First-principles data

With ωB97M-V//ωB97X-D3(BJ), we obtain for the gas-phase dissociative electron attachment e⁻ + TiF(NMe2) → TiF⁻ + NMe2 (remark: not checked against measurements) a thermochemical threshold energy at 0 K of 2.48 eV.
Calculations on SiH2Cl2(a) → SiHCl2(a) + H(a) on the (110) face of CsCl-prototype RuSi terminated by both Ru and Si with RPBE//rev-vdW-DF2 (remark: it probably has a faster way to split) yield an activation barrier from the adsorbed reactant of 0.33 eV and an energy of the transition state relative to the gas-phase reactant of -0.46 eV.
Calculations on RuO4 adsorbed on a full inhibitor layer of benzotriazole (bound by benzotriazole + NH2* → C6H4N3* + NH3; 3.4 per nm²) on a-Si3N4 slab terminated by NH2 (4.3 nm⁻²) and NH (4.3 nm⁻²) (1.16 nm² supercell) with HSE06-D3(BJ)//r2SCAN+rVV10 (remark: not checked against measurements; one patch of a glass that a learned potential made; the slab has a lower form) yield a molecular adsorption energy (negative if bound) of -0.64 eV.
With ωB97M-V//ωB97X-D3(BJ), we obtain for gaseous SbH2Br (name: bromodihydridoantimony) (remark: not checked against measurements) a vertical ionization energy of 9.70 eV, an adiabatic ionization energy (the cation is rearranged) of 9.09 eV, a vertical electron affinity of 0.20 eV, an adiabatic electron affinity of 1.14 eV and an anion vertical detachment energy of 2.09 eV.
With HSE06 + Boltzmann transport with a constant relaxation time, we obtain for Ti6Ge5 (space group Ibam) (r2SCAN structure, axes c < a < b) (remark: the same calculation in r2SCAN missed its lab check on Hall coefficients for a constant mean free path; the mean Hall coefficient's sign depends on the scattering that is assumed; so anisotropic that a polycrystal's value can lie far from the mean) an ordinary weak-field Hall coefficient at 295 K (negative if electron-like) (field along a) of 8.00 ×10⁻¹⁰ m³/C, an ordinary weak-field Hall coefficient at 295 K (negative if electron-like) (field along b) of 0.367 ×10⁻¹⁰ m³/C, an ordinary weak-field Hall coefficient at 295 K (negative if electron-like) (field along c) of -1.37 ×10⁻¹⁰ m³/C and an ordinary weak-field Hall coefficient at 295 K (negative if electron-like) (averaged over directions) of 2.33 ×10⁻¹⁰ m³/C.
Calculations on the reaction O-[C5H13O2Si]* + HfCl4 → O-HfCl3* + [C5H13O2Si]Cl at a full inhibitor layer of trimethoxy(propyl)silane (bound by Si(nPr)(OMe)3 + H* → SiC5H13O2* + CH4O; 2.8 per nm²) on a-SiO2 with a surface OH coverage of 4.1 per nm² (1.45 nm² supercell) with ωB97M-V//r2SCAN+rVV10 (remark: not checked against measurements; one patch of a glass that a learned potential made; the slab has a lower form) yield a transition-state energy (relative to the separated reactants) of 1.48 eV, an activation barrier (from the adsorbed state) of 2.54 eV and a reaction energy (from the separated reactants to the separated products) of -0.11 eV.
Calculations on the third transition state in the aqueous cleavage of the Si-O bond of Si(CH2SiH3)(OH)2-OSiH3 (a cluster model of a low-k film or a silane's monolayer) by HF (3 further explicit waters, etchant at 1 mol/L, associative path; at this point: Si-O breaks) with B3LYP-D4/C-PCM yield a Si-O distance (bond to the leaving group) of 2.416 Å and a magnitude of the imaginary frequency of 87 cm-1.
With scalar-relativistic Hartree-Fock, we obtain for the Ca + Zn system (two neutral atoms in free space) (lowest-energy state found, with respect to the isolated atoms) (remark: not checked against measurements) an interaction energy (3 Å apart) of 0.517 eV and an interaction energy (3.25 Å apart) of 0.302 eV.
Calculations on cubic Laves phase HfMo2 with TASK (remark: not checked against measurements) yield a Fermi surface area summed over both spins of 25.1 Å⁻², a mean Fermi velocity of 6.97 ×10⁵ m/s and a density of states at the Fermi level of 0.441 states/(eV atom).
With RPBE//rev-vdW-DF2, we obtain for the elementary step MoOCl4* + SiI3* → MoOCl3* + SiClI3* on Si-terminated Mo3Si(110) (remark: this method puts whole depositions too far uphill) a reaction energy (each species adsorbed separately) of 0.13 eV.
With r2SCAN+rVV10, we obtain for wz-AlN:Ca,Hf with 16.7% Ca and 16.7% Hf as percentages of all cation sites ((0001) layer biaxially strained by +1%, one Al32Ca8Hf8N48 quasirandom cell, no configurational averaging) (remark: the same calculation in HSE06 missed its lab check) a calculated band gap (counting any defect levels) of 2.12 eV.
Calculations on the aqueous reaction of H3PO4 with B(OH)F-OSi(OH)3 (a model cluster for borosilicate glass) that breaks the B–O bond (3 added explicit waters, c(etchant) = 1 mol/L, along the associative path) with ωB97M-V/C-PCM//B3LYP-D4 (remark: this method missed its lab check; the change with temperature is unreliable) yield a log10 of the Eyring rate per bond in s⁻¹ (80 °C, 1 mol/L of etchant) of 3.9 and a log10 of the Eyring rate per bond in s⁻¹ (160 °C, 1 mol/L of etchant) of 3.3.
Calculations on acid hydrolysis of the B-O bond in BF2-OSi(OH)3 (a borosilicate glass cluster model) with H3O⁺ in aqueous solution (3 added explicit waters, c(etchant) = 1 mol/L, along the associative path) with ωB97M-V/SMD//B3LYP-D4 (remark: this method missed its lab check; no saddle was found, so a constrained structure stands in for it; probably too high, as the hydronium must stay beside the bond) yield an electronic energy of the third transition state relative to the separated reactants (B-O breaks and H transfer) of -19.1 kJ/mol.
With r2SCAN-D4//ωB97X-D3(BJ), we obtain for the gas-phase ligand exchange Cu(iPr-amd) + AlCl3 → CuCl + Al(iPr-amd)Cl2 (iPr-amd: N,N'-diisopropylacetamidinate) (remark: not checked against measurements) a transition-state enthalpy at 298 K (relative to the separated reactants, singlet path, step 2 of 2) of -235.5 kJ/mol.
With r2SCAN+rVV10, we obtain for the reaction Sn(acac)2* + F* + Sn(acac)2(g) → Sn(acac)3* + SnF(acac)(g) at a top Sn atom (originally bonded to 6 F) on (001) SnF4 surface (1.65 nm² surface cell) (remark: not checked against measurements; a state may be metastable; crowded by its periodic images) a reaction energy of the ligand's uptake of 0.41 eV.
Calculations on the gas-phase dissociation MoCpBr⁻ → MoBr + Cp⁻ with ωB97M-V//ωB97X-D3(BJ) (remark: not checked against measurements) yield a dissociation energy at 0 K of 3.00 eV.
With r2SCAN-D4//ωB97X-D3(BJ), we obtain for the gas-phase dissociation SnMe2F2 → SnMeF2 + CH3 (remark: not checked against measurements) a bond dissociation energy at 0 K of 2.64 eV.
With HSE06 on r2SCAN+rVV10 geometries, we obtain for t-Hf0.5Zr0.5O2:Mg (P42/nmc) with 3.12% Mg on the cation sublattice and 1.56% charge-compensating V_O on the O sublattice (Zr16Hf15MgO63 SQS supercell, one configuration, matched to the polar phase's (111) plane at -2% biaxial strain, own lowest-energy orientation) (remark: not checked against measurements; the tetragonal cell is distorted, and is tetragonal only on average) a calculated band gap (counting any defect levels) of 5.66 eV.
With CCSD(T)//ωB97X-D3(BJ), we obtain for the process OsBr(g) + e⁻ → Os⁺(g) + Br(g) + 2e⁻ (remark: not checked against measurements; includes a large, rough spin-orbit shift) a thermochemical threshold energy at 0 K of 11.17 eV.
With rev-vdW-DF2, we obtain for CH3C(C)CH2 on the (110) surface of tungsten a net Bader charge on the adsorbate of -1.27 e, a work function change on adsorption (one adsorbate per 1.14 nm²) of -0.45 eV and a highest harmonic wavenumber of the adsorbate of 3017 cm-1.
Calculations on the gas-phase abstraction reaction of TiF4 with SiCl3 to give TiF3 and SiCl3F with ωB97M-V//ωB97X-D3(BJ) yield a Eckart tunneling factor at the highest transition state (100 °C) of 1, a Eckart tunneling factor at the highest transition state (200 °C) of 1, a Eckart tunneling factor at the highest transition state (300 °C) of 1 and a Eckart tunneling factor at the highest transition state (400 °C) of 1.
With transition-state theory on rev-vdW-DF2//r2SCAN+rVV10, we obtain for the reaction MoOCl3* + H2 → MoHOCl2* + HCl on amorphous HfO2 surface with 6.7 OH groups per nm² following the reaction MoOCl4 → MoOCl3* + Cl* (1.19 nm² supercell, gas pressure 10 Pa) (remark: not checked against measurements; one patch of a glass that a learned potential made; other bonds change too; the precursor's own reaction is doubtful; the reference surface relaxed to a lower form) a Arrhenius activation energy of desorption of the gaseous product (250 °C) of 0.22 eV and a log10 of the rate constant of desorption of the gaseous product in s⁻¹ (250 °C) of 12.9.
With LAK + defect scattering theory, we obtain for substitutional Se in cubic Ir (iridium) (space group Fm-3m, #225) a residual resistivity in the dilute limit of 5.33 μΩ cm per at.%.
With PBE0-D3(BJ)//ωB97X-D3(BJ), we obtain for the gas-phase DEA channel Zr(SH)4 + e⁻ → Zr(SH)3 + SH⁻ (remark: not checked against measurements) a thermochemical threshold energy at 0 K of 1.60 eV.
Calculations on Al substituting for Ga complexed with an O self-interstitial in monoclinic InGaZnO4 (indium gallium zinc oxide) (space group P2/m, #10) (Ga and Zn ordered in rows, charge 0, Cs symmetry, local vibrational mode: the 2nd highest of 2, shared by the defect's O and Al) with PBEsol at r2SCAN's lattice (remark: its lab check passed, but had no case like this; may lie within the host's longitudinal optical band) yield a harmonic wavenumber of 690 cm-1.
Calculations on the reaction C2H3O2* → C2H3O* + O* at a full inhibitor layer of acetic acid (bound by AcOH → C2H3O2* + ½ H2; 6.7 per nm²) on bare Cu(111) (1.48 nm² cell) with r2SCAN+rVV10 (remark: this method missed its lab check on layers' densities and losses) yield an activation barrier of 2.34 eV.
Calculations on H loss from adsorbed C2H4 to give CH2CH* and H* on the Al/Ni termination of NiAl(110) after preadsorption of 6.4 Al(CH3)/nm² (surface cell area 0.94 nm²) with optB88-vdW//rev-vdW-DF2 (remark: the same calculation in rev-vdW-DF2 missed its lab check on clean surfaces' barriers; the layer rearranges into a higher form than its reference, and a lower one may exist; only an estimate, as no saddle converged; it binds differently on the clean surface) yield an energy of the transition state less that on the clean surface, both relative to the gas of 0.80 eV.
With r2SCAN-D4//ωB97X-D3(BJ), we obtain for the gas-phase dissociative ionization e⁻ + HfCpF2 → HfF2 + Cp⁺ + 2 e⁻ (remark: not checked against measurements; the spin-orbit correction may lower a closed shell slightly too much) a thermochemical threshold energy at 0 K of 12.62 eV.
With HSE06+rVV10 on r2SCAN+rVV10 geometries, we obtain for Pb (single atom) / free-standing 1L h-BN with tetravacancy (1 N + 3 adjacent atoms missing) (adatom at its adsorption site, supercell with 68 sheet atoms) a highest filled level relative to the vacuum (on the atom's side) of -6.32 eV and a lowest empty level relative to the vacuum (on the atom's side) of -4.39 eV.
With rev-vdW-DF2, we obtain for Nb(CO)3 adsorbed on the (10-12) facet of NbSi2 with Si as the terminating layer a shortest bond from adsorbate Nb to surface Si of 2.63 Å, a shortest bond from adsorbate Nb to surface Nb of 3.17 Å, a longest Nb-C bond length within the adsorbate of 2.12 Å and a longest C-O bond length within the adsorbate of 1.16 Å.
With r2SCAN ΔSCF on r2SCAN+rVV10 geometries, we obtain for a surface Ga atom (bonded to 3 N, and to O of the adsorbate; level with the adsorbate-free surface's top heavy atom) beside intact adsorbed acetic acid on clean GaN(10-10) (surface coverage 1.01 nm⁻²) (remark: its lab check passed, but had no case like this; its calibration, in a metal, may not carry over; at best metastable, as a reacted form is lower) a core-level Ga 2p3/2 binding energy (from the vacuum level of the adsorbate-free surface, calibrated to one measured line) of 1121.90 eV.
Calculations on polar orthorhombic (Pca21) ZrO2 with Al on 6.25% of the cation sites and compensating vacancies on 1.56% of the O sites (Zr30Al2O63 SQS supercell, one configuration, matched to the polar phase's (111) plane at +1% biaxial strain, own lowest-energy orientation) with DFT (LDA) (remark: not checked against measurements) yield an energy relative to the polar Pca21 film of 0.0 meV per formula unit.